Simulation summary

BaLa3 [P4/mmm], (110) surface, 5.2 Å film
functional: HSE
density of states N(E) averaged over approximately EF ± 0.2 eV: 1.162 states/eV per atom

Ta4Ga2N (100) surface [Pbam], 7.2-Å-thick slab
functional: HSE12s
density of states N(E) averaged over approximately EF ± 0.2 eV: 0.533 states/eV per atom

VWTaC3 (11-20) surface [P3m1], 9.2-Å-thick slab
functional: r²SCAN
density of states N(E) averaged over approximately EF ± 0.2 eV: 0.385 states/eV per atom

Y3CoTe (010) surface [P2_1/m], 11.6-Å-thick slab
functional: GGA-PBEsol
density of states N(E) averaged over approximately EF ± 0.2 eV: 0.927 states/eV per atom

Mg2ZnSi (010) surface [Amm2], 5.8-Å-thick slab
functional: r²SCAN
density of states N(E) averaged over approximately EF ± 0.2 eV: 0.376 states/eV per atom

Ir3Cu4Al3 (100) surface [P2/m], 16.9-Å-thick slab
functional: GGA-PBEsol
density of states N(E) averaged over approximately EF ± 0.2 eV: 0.476 states/eV per atom

TaPt5 [Cmmm], (100) surface, 9.8 Å film
functional: HSE
density of states N(E) averaged over approximately EF ± 0.2 eV: 0.560 states/eV per atom

HfNbAg, (100) film, about 8 Å thick, with Cu for the outermost Ag
functional: GGA-PBEsol
density of states N(E) averaged over approximately EF ± 0.2 eV: 0.843 states/eV per atom

BaAu2GaSi (100) surface [P4/nmm], 9.1-Å-thick slab
functional: HSE
remark: doubtful
density of states N(E) averaged over approximately EF ± 0.2 eV: 0.399 states/eV per atom

YZrGe [P4/nmm]
functional: r2SCAN+SOC
density of states N(E) averaged over approximately EF ± 0.2 eV: 0.679 states/eV per atom

IrRh2 (001) surface [I4_1/amd], 5.7-Å-thick slab
functional: r²SCAN
density of states N(E) averaged over approximately EF ± 0.2 eV: 1.412 states/eV per atom

Ca4Pd2N [I4/mmm]
functional: vdW-DF2
density of states N(E) averaged over approximately EF ± 0.2 eV: 0.516 states/eV per atom